With HSE06 on r²SCAN geometries, we obtain for an O atom (neighbours Ga at 1.84 Å (which has 4 O), Zn at 1.88 Å (3 O), In at 2.12 Å (5 O); 2.65 Å from the defect) at interstitial H (charge 0; as H on metal; nearest metals Zn at 1.6 Å, Ga at 3.5 Å, Ga at 4.1 Å, Ga at 4.2 Å and In at 4.4 Å) in amorphous InGaZnO4 of low density (4.75 g/cm³) (remark: a learned potential made the glass; this form is never the stable one in HSE06) a one-third of the trace of the ¹⁷O hyperfine tensor of -38.0 MHz, a smallest-magnitude principal value of the ¹⁷O hyperfine tensor of -9.0 MHz, an intermediate-magnitude principal value of the ¹⁷O hyperfine tensor of -10.0 MHz and a ¹⁷O hyperfine principal value (largest in magnitude) of -96.0 MHz.